Calculated properties

We ran r2SCAN+rVV10 on La₃BiS₆ (No. 148) (at 600 K) and found that its lattice component of thermal conductivity (κ_l) is 1.4 W/(m K), its isotope-pure lattice thermal conductivity (LTC) is 1.4 W/(m K), its lattice contribution to the thermal conductivity with 100 nm grains is 1.1 W/(m K), its phononic thermal diffusivity is 1.0 mm²/s, its isochoric heat capacity Cv is 1.39 MJ/(m³ K) and its heat-capacity-weighted anharmonic linewidth (% of frequency) is 4.6.
When Cs₂MnS₂ (No. 72) is calculated with r2SCAN+rVV10 (remark: without LO-TO splitting), the ω_max(Γ) is 301 cm^-1.